Calculated properties

reaction Al(CH3CH(CH2)CH3)2(CH3)* → Al(CH3CH(CH2)CH3)2* + CH3* on Al-terminated D023-ZrAl3(110) / rev-vdW-DF2 / r(Al···C) of the scissile bond in the transition structure: 2.65 Å / ν_imag of the transition state (magnitude, slab frozen): 40 cm^-1 / net adsorbate charge at the transition state from Bader analysis: -1.10 e / zero-point energy correction to the forward activation energy: -0.01 eV
formation of Al(CH3CH(CH2)CH3)* and CH2CHCH2* from Al(CH3CH(CH2)CH3)(CH2CHCH2)* on the NiAl(100) surface terminated by aluminum / rev-vdW-DF2 / r(Al···C) of the scissile bond in the transition structure: 2.39 Å / ν_imag of the transition state (magnitude, slab frozen): 122 cm^-1 / net adsorbate charge at the transition state from Bader analysis: -1.21 e / zero-point energy correction to the forward activation energy: -0.03 eV
the reaction Al(dmap)(CH3)2* → Al(dmap)(CH3)* + CH3* on Al-terminated Ni2Al3(10-11), dmap: 1-dimethylamino-2-propoxide / rev-vdW-DF2 (remark: the saddle has no imaginary mode on a rigid slab) / r(Al···C) of the scissile bond in the transition structure: 2.13 Å / net adsorbate charge at the transition state from Bader analysis: -0.46 e / zero-point energy correction to the forward activation energy: 0.00 eV
reaction Al(CH3CH(CH2)CH3)3* → Al(CH3CH(CH2)CH3)2* + CH3CH(CH2)CH3* on Al-terminated θ-CuAl2(001) precovered with 2.7 (Cp) per nm², 1.83 nm² surface supercell / rev-vdW-DF2 (remark: the barrier may be too high, as the path starts above the reactants' lowest state; a lower path, on which other bonds change too, may exist) / r(Al···C) of the scissile bond in the transition structure: 2.54 Å / ν_imag of the transition state (magnitude, slab frozen): 348 cm^-1 / net adsorbate charge at the transition state from Bader analysis: 0.19 e / zero-point energy correction to the forward activation energy: -0.01 eV